Computed values

Within PBEsol, Cu2ZnGa2S5 [Cm, #8] is found to have a calculated bandgap energy of 0.5 eV.